Simulation summary

1. InCu7O4 (P2/m, no. 10): SevenNet-0+D3(BJ) (machine-learned potential) (remark: doubtful: it relaxed to a cell whose proportions differ from the given one's by over 8%) lowest zone-center optical phonon frequency (negative if imaginary) 49.95 cm^-1
2. MgLu2TiO6 (P4/mmm, no. 123), in the unit cell of MgLa2TiO6: SevenNet-l3i5 (machine-learned potential) lowest zone-center optical phonon frequency (negative if imaginary) -238.5 cm^-1
3. ZrSi5N8 (F-43m): GFN1-xTB (tight binding) lowest zone-center optical phonon frequency (negative if imaginary) 175.5 cm^-1
4. AlCu2InO4 (P-3m1, no. 164), under biaxial strain of -2.4% in the (0001) plane: DFT (PBEsol) lowest zone-center optical phonon frequency (negative if imaginary) 48.57 cm^-1
5. GeSi3 (P-4m2, no. 115), under biaxial strain of +2% in the (100) plane: PET-MAD-S 1.6 (machine-learned potential) lowest zone-center optical phonon frequency (negative if imaginary) 141.8 cm^-1
6. PbFCl-type CaHBr, under biaxial strain of +2% in the (001) plane: revPBE+D3(BJ) lowest zone-center optical phonon frequency (negative if imaginary) 106.6 cm^-1
7. HfZrTi2N4 (Pmmm, no. 47): DFT (r2SCAN) lowest zone-center optical phonon frequency (negative if imaginary) 104.2 cm^-1
8. BaLu2Zr (P-6m2, no. 187): PET-OMat-S (machine-learned potential) lowest zone-center optical phonon frequency (negative if imaginary) 17.86 cm^-1
9. Ba2SbNbS6 (P-3m1, no. 164): PET-MAD-S 1.6 (machine-learned potential) lowest zone-center optical phonon frequency (negative if imaginary) -70.12 cm^-1
10. rock-salt CsI, under biaxial strain of -1.5% in the (001) plane: MACE-MPA-0 (machine-learned potential) lowest zone-center optical phonon frequency (negative if imaginary) 58.85 cm^-1
11. gamma-GaSe, under biaxial strain of +1.2% in the (0001) plane: r2SCAN+D3(BJ) lowest zone-center optical phonon frequency (negative if imaginary) 60.81 cm^-1
12. WMoS4 (P-6m2, no. 187), under 1 GPa: GFN1-xTB (tight binding) lowest zone-center optical phonon frequency (negative if imaginary) 26.11 cm^-1